## Li2SiSe3 [Cmc21]
HSE06 results
calculated band gap: 3.3 eV

## TlBa6TiRu4O18 [P-3m1]
r2SCAN+rVV10 results
compression modulus: 76 GPa

## LiTiVO4 (110) [Imma]
r2SCAN results
r2SCAN-calculated energy of nondissociative adsorption of NH3: -1.03 eV

## Y2WO6 [P42/mnm], interstitial helium atom
r2SCAN results
He–host binding energy for a single guest atom: -0.70 eV
ΔV on adding one He atom: -16.4 Å³
net spin moment change of the simulation cell after inserting one helium atom: 0.00 Bohr magnetons

## KTlAl2As4S10 [P1]
r2SCAN results
atomic volume: 26 Å³ per atom

## Be5Se3F10 [R-3], (01-12) surface
r2SCAN results
specific surface energy: 0.5 J/m²

## Rh6Au2Zn6Te [P-4m2]
r2SCAN results
magnetic moment: 0.0 μB/atom

## SnMoO4F2 (001) [P-1]
r2SCAN+rVV10 results
ionization energy (IE) calculated with a semilocal XC functional: 9.93 eV
electron affinity at the semilocal level: 6.15 eV

## MgTiO3 [Ibca], neutral oxygen-site vacancy, in the oxygen-rich limit
r2SCAN results
formation energy: 5.6 eV

## RbK3Li12Nb16O32 [P-3m1]
r2SCAN results
atomic volume: 10 Å³ per atom

## NaLi6Pb8Cl24 [C2]
HSEsol results
calculated electronic band gap Eg with SOC included: 1.45 eV
energy above the convex hull of competing phases: 66 meV per atom

## Ni24OsSi7 [Pm-3m]
PBEsol results
enthalpy of formation: -0.4 eV/atom

## BaGa2Te4 [Fddd]
r2SCAN+rVV10 results
modulus of elasticity in shear: 15 GPa
E: 38 GPa

## TiAl2Ge (114) [I4/mmm]
LDA results
specific surface energy: 1.5 J/m²

## Nb3Mo3Tc [Pnma]
r2SCAN results
atomic volume: 16 Å³ per atom

## RbLiCN2 [P4/nmm]
r2SCAN+rVV10 results
mass density: 2.76 g cm⁻³
energy above the convex hull of competing phases: 15 meV per atom
cohesive energy (E_coh): 4.63 eV/atom